First-principles data

Calculations on rhombohedral InGa2Al2Sb5 [R3m] with MACE-MPA-0 (machine-learned potential) yield an E_form of -0.15 eV atom⁻¹. With PET-OMAD-S+D3(BJ) (machine-learned potential), we obtain for a two-dimensional crystal of 6R-PbI2 (1 layer) an E_form of -0.81 eV atom⁻¹. With GGA-PBE, we obtain for cubic Ba2TiNbO6 [Fm-3m] (remark: doubtful: it includes the strain energy of another functional's geometry) an E_form of -2.98 eV atom⁻¹. With PET-OMAD-S+D3(BJ) (machine-learned potential), we obtain for monoclinic Mg3Zn5S8 [Pm] an E_form of -1.09 eV atom⁻¹. With GGA-PBEsol, we obtain for RuPt [P-6m2] an E_form of 0.12 eV atom⁻¹. With GGA-PBEsol, we obtain for monoclinic Au3CuSn4 [C2/m] an E_form of -0.18 eV atom⁻¹. With SevenNet-0 (machine-learned potential), we obtain for Li2ClF [P4/mmm] an E_form of -2.25 eV atom⁻¹. With GGA-PBE, we obtain for monoclinic Al4SbPAs2 [Pm] an E_form of -0.40 eV atom⁻¹. Calculations on triclinic InGaAu2S6 [P1] with GGA-PBE (remark: doubtful: it includes the strain energy of another functional's geometry) yield an E_form of -0.23 eV atom⁻¹. With GGA-PBEsol, we obtain for monoclinic Ru2SnSeS2 [Pc] an E_form of -0.44 eV atom⁻¹. With MACE-MPA-0 (machine-learned potential), we obtain for rhombohedral MoCoAl10 [R-3] an E_form of -0.17 eV atom⁻¹. With r²SCAN, we obtain for cubic Laves phase SrPt2 an E_form of -0.95 eV atom⁻¹. Calculations on monoclinic Hf2CN [C2/m] with rev-vdW-DF2 (remark: doubtful: it includes the strain energy of another functional's geometry) yield an E_form of -1.68 eV atom⁻¹. Calculations on Ag2ZnSiS4 [Pc] with MACE-MPA-0+D3(BJ) (machine-learned potential) yield an E_form of -0.56 eV atom⁻¹. With vdW-DF-cx, we obtain for orthorhombic Li4Si2PN3 [Amm2] an E_form of -0.32 eV atom⁻¹. With r²SCAN+rVV10, we obtain for Cr2ReMoO12 [Pm] (remark: doubtful: it includes the strain energy of another functional's geometry) an E_form of -1.65 eV atom⁻¹. Calculations on orthorhombic PtNiSi2 [Pmn2_1] with GGA-PBE yield an E_form of -0.56 eV atom⁻¹. Calculations on Nb3Co5Ni3 [Cm] with r²SCAN (remark: doubtful: it includes the strain energy of another functional's geometry) yield an E_form of -0.04 eV atom⁻¹. With PET-MAD-S 1.6 (machine-learned potential), we obtain for monoclinic YScN2 [C2/m] an E_form of -2.05 eV atom⁻¹. With r²SCAN, we obtain for trigonal Cd6SeSTe4 [P3] an E_form of -0.61 eV atom⁻¹. With PET-OMAD-S (machine-learned potential), we obtain for monoclinic Ga2Al3As2SbP2 [Cm] an E_form of -0.35 eV atom⁻¹. With GGA-PBE, we obtain for rhombohedral HfZrN2Cl2 [R3m] (remark: doubtful: it includes the strain energy of another functional's geometry) an E_form of -1.96 eV atom⁻¹. Calculations on WHf3Se8 [Pmm2] with SCAN (remark: doubtful: it includes the strain energy of another functional's geometry) yield an E_form of -1.01 eV atom⁻¹. Calculations on orthorhombic TaNbAsP [Imm2] with GGA-PBE yield an E_form of -0.80 eV atom⁻¹.